Simulation summary

Ac1 K2 Nb3 O9 (P4/mmm); GGA-PBEsol; phonon-limited resistivity at 300 K along the best direction: 22.15 μΩ cm; ratio of the highest to the lowest resistivity by direction: 3.45; phonon-limited resistivity at 77 K by Ziman's formula: 2.34 μΩ cm; rise of the phonon-limited resistivity with temperature at 300 K: 0.448 % per K; Drude lifetime of the electrons at 300 K: 15.1 fs; plasma energy in PBEsol: 3.35 eV
Si1 Sn1 Y1 (Cmcm); GGA-PBEsol; phonon-limited resistivity at 300 K along the best direction: 9.95 μΩ cm; ratio of the highest to the lowest resistivity by direction: 3.45; phonon-limited resistivity at 77 K by Ziman's formula: 2.52 μΩ cm; rise of the phonon-limited resistivity with temperature at 300 K: 0.36 % per K; Drude lifetime of the electrons at 300 K: 11.4 fs; plasma energy in PBEsol: 5.27 eV
Ca2TlN (Cmcm); r²SCAN; phonon-limited resistivity at 300 K along the best direction: 59.66 μΩ cm; ratio of the highest to the lowest resistivity by direction: 55.78; phonon-limited resistivity at 77 K by Ziman's formula in r2SCAN: 24.27 μΩ cm; rise of the phonon-limited resistivity with temperature at 300 K in r2SCAN: 0.342 % per K; Drude lifetime of the electrons at 300 K in r2SCAN: 4.8 fs; plasma energy in r2SCAN: 3.11 eV
L12 ZrAl3; GGA-PBEsol; phonon-limited resistivity at 300 K along the best direction: 9.25 μΩ cm; ratio of the highest to the lowest resistivity by direction: 1.00; phonon-limited resistivity at 77 K by Ziman's formula: 0.97 μΩ cm; rise of the phonon-limited resistivity with temperature at 300 K: 0.39 % per K; Drude lifetime of the electrons at 300 K: 11.7 fs; plasma energy in PBEsol: 6.72 eV
Co1 Si1 Sr1 (P4/nmm); GGA-PBEsol; phonon-limited resistivity at 300 K along the best direction: 15.59 μΩ cm; ratio of the highest to the lowest resistivity by direction: 1.40; phonon-limited resistivity at 77 K by Ziman's formula: 2.80 μΩ cm; rise of the phonon-limited resistivity with temperature at 300 K: 0.38 % per K; Drude lifetime of the electrons at 300 K: 22.4 fs; plasma energy in PBEsol: 3.36 eV
LaRuSiH (P4/nmm); GGA-PBEsol; phonon-limited resistivity at 300 K along the best direction: 47.56 μΩ cm; ratio of the highest to the lowest resistivity by direction: 1.07; phonon-limited resistivity at 77 K by Ziman's formula: 7.57 μΩ cm; rise of the phonon-limited resistivity with temperature at 300 K: 0.39 % per K; Drude lifetime of the electrons at 300 K: 15.7 fs; plasma energy in PBEsol: 2.53 eV
TaTc (Pm-3m); GGA-PBEsol; phonon-limited resistivity at 300 K along the best direction: 3.69 μΩ cm; ratio of the highest to the lowest resistivity by direction: 1.00; phonon-limited resistivity at 77 K by Ziman's formula: 0.45 μΩ cm; rise of the phonon-limited resistivity with temperature at 300 K: 0.38 % per K; Drude lifetime of the electrons at 300 K: 41.7 fs; plasma energy in PBEsol: 5.64 eV
Al1 Ga1 Yb1 (P-3m1); GGA-PBEsol; phonon-limited resistivity at 300 K along the best direction: 13.75 μΩ cm; ratio of the highest to the lowest resistivity by direction: 2.80; phonon-limited resistivity at 77 K by Ziman's formula: 2.68 μΩ cm; rise of the phonon-limited resistivity with temperature at 300 K: 0.368 % per K; Drude lifetime of the electrons at 300 K: 50.2 fs; plasma energy in PBEsol: 2.36 eV
C1 O1 Sc2 (P4/mmm); GGA-PBEsol; phonon-limited resistivity at 300 K along the best direction: 14.11 μΩ cm; ratio of the highest to the lowest resistivity by direction: 1.10; phonon-limited resistivity at 77 K by Ziman's formula: 0.44 μΩ cm; rise of the phonon-limited resistivity with temperature at 300 K: 0.53 % per K; Drude lifetime of the electrons at 300 K: 36.8 fs; plasma energy in PBEsol: 3.02 eV
C1b MnNiSb; GGA-PBEsol; phonon-limited resistivity at 300 K along the best direction: 9.19 μΩ cm; mean spin polarisation of a current that phonons alone scatter: 100 %; size of the mean spin polarisation of a current that phonons alone scatter: 100 %; largest spin polarisation along any direction of a current that phonons alone scatter: 100 %
C2 In1 Ti4 Zn1 (P-6m2); GGA-PBEsol; phonon-limited resistivity at 300 K along the best direction: 18.66 μΩ cm; ratio of the highest to the lowest resistivity by direction: 7.65; phonon-limited resistivity at 77 K by Ziman's formula: 4.41 μΩ cm; rise of the phonon-limited resistivity with temperature at 300 K: 0.38 % per K; Drude lifetime of the electrons at 300 K: 12.8 fs; plasma energy in PBEsol: 3.82 eV
Au1 In2 (Fm-3m); r²SCAN; phonon-limited resistivity at 300 K along the best direction: 7.82 μΩ cm; ratio of the highest to the lowest resistivity by direction: 1.00; phonon-limited resistivity at 77 K by Ziman's formula in r2SCAN: 1.68 μΩ cm; rise of the phonon-limited resistivity with temperature at 300 K in r2SCAN: 0.343 % per K; Drude lifetime of the electrons at 300 K in r2SCAN: 11.0 fs; plasma energy in r2SCAN: 7.55 eV
Ti4ON3 (Pm-3m); GGA-PBEsol; phonon-limited resistivity at 300 K along the best direction: 22.98 μΩ cm; ratio of the highest to the lowest resistivity by direction: 1.00; resistivity at 300 K of a square wire 8 nm wide: 27.8 μΩ cm
V2CP MAX phase (P63/mmc); GGA-PBEsol; phonon-limited resistivity at 300 K along the best direction: 15.56 μΩ cm; ratio of the highest to the lowest resistivity by direction: 1.36; phonon-limited resistivity at 77 K by Ziman's formula: 1.04 μΩ cm; rise of the phonon-limited resistivity with temperature at 300 K: 0.46 % per K; Drude lifetime of the electrons at 300 K: 14.7 fs; plasma energy in PBEsol: 4.20 eV
Y2Zn3Si (P3m1); GGA-PBEsol; phonon-limited resistivity at 300 K along the best direction: 31.71 μΩ cm; ratio of the highest to the lowest resistivity by direction: 10.17; phonon-limited resistivity at 77 K by Ziman's formula: 7.40 μΩ cm; rise of the phonon-limited resistivity with temperature at 300 K: 0.36 % per K; Drude lifetime of the electrons at 300 K: 12.5 fs; plasma energy in PBEsol: 2.94 eV
Ca1 Ni1 Si3 (I4mm); GGA-PBEsol; phonon-limited resistivity at 300 K along the best direction: 14.65 μΩ cm; ratio of the highest to the lowest resistivity by direction: 1.71; phonon-limited resistivity at 77 K by Ziman's formula: 1.80 μΩ cm; rise of the phonon-limited resistivity with temperature at 300 K: 0.396 % per K; Drude lifetime of the electrons at 300 K: 12.1 fs; plasma energy in PBEsol: 4.88 eV
Sb1 Se1 Th1 (P4/nmm); GGA-PBEsol; phonon-limited resistivity at 300 K along the best direction: 9.99 μΩ cm; ratio of the highest to the lowest resistivity by direction: 15.63; phonon-limited resistivity at 77 K by Ziman's formula: 2.80 μΩ cm; rise of the phonon-limited resistivity with temperature at 300 K: 0.35 % per K; Drude lifetime of the electrons at 300 K: 16.0 fs; plasma energy in PBEsol: 4.59 eV
Li2ZnSi (P63/mmc); r²SCAN; phonon-limited resistivity at 300 K along the best direction: 15.97 μΩ cm; ratio of the highest to the lowest resistivity by direction: 4.64; phonon-limited resistivity at 77 K by Ziman's formula in r2SCAN: 2.20 μΩ cm; rise of the phonon-limited resistivity with temperature at 300 K in r2SCAN: 0.406 % per K; Drude lifetime of the electrons at 300 K in r2SCAN: 25.9 fs; plasma energy in r2SCAN: 2.95 eV
In2 Mg1 Na1 (P4/nmm); GGA-PBEsol; phonon-limited resistivity at 300 K along the best direction: 8.45 μΩ cm; ratio of the highest to the lowest resistivity by direction: 4.56; phonon-limited resistivity at 77 K by Ziman's formula: 2.42 μΩ cm; rise of the phonon-limited resistivity with temperature at 300 K: 0.34 % per K; Drude lifetime of the electrons at 300 K: 10.4 fs; plasma energy in PBEsol: 6.42 eV
LaPdSn (P-62m); GGA-PBEsol; phonon-limited resistivity at 300 K along the best direction: 30.27 μΩ cm; ratio of the highest to the lowest resistivity by direction: 2.06; phonon-limited resistivity at 77 K by Ziman's formula: 9.39 μΩ cm; rise of the phonon-limited resistivity with temperature at 300 K: 0.34 % per K; Drude lifetime of the electrons at 300 K: 25.1 fs; plasma energy in PBEsol: 2.06 eV
Pd1 Sb1 Sr1 (P-6m2); GGA-PBEsol; phonon-limited resistivity at 300 K along the best direction: 16.57 μΩ cm; ratio of the highest to the lowest resistivity by direction: 4.65; phonon-limited resistivity at 77 K by Ziman's formula: 4.85 μΩ cm; rise of the phonon-limited resistivity with temperature at 300 K: 0.34 % per K; Drude lifetime of the electrons at 300 K: 10.1 fs; plasma energy in PBEsol: 4.64 eV
MgRh2Sn (Fm-3m); GGA-PBEsol; phonon-limited resistivity at 300 K along the best direction: 7.69 μΩ cm; ratio of the highest to the lowest resistivity by direction: 1.00; resistivity at 300 K of a square wire 8 nm wide: 39.3 μΩ cm
Nb1 P1 S1 (Immm); GGA-PBEsol; phonon-limited resistivity at 300 K along the best direction: 127.19 μΩ cm; ratio of the highest to the lowest resistivity by direction: 2.60; resistivity at 300 K of a square wire 8 nm wide: 141.6 μΩ cm
Li1 Ni1 Si1 Zn1 (F-43m); GGA-PBEsol; phonon-limited resistivity at 300 K along the best direction: 7.85 μΩ cm; ratio of the highest to the lowest resistivity by direction: 1.00; phonon-limited resistivity at 77 K by Ziman's formula: 1.11 μΩ cm; rise of the phonon-limited resistivity with temperature at 300 K: 0.38 % per K; Drude lifetime of the electrons at 300 K: 13.2 fs; plasma energy in PBEsol: 6.88 eV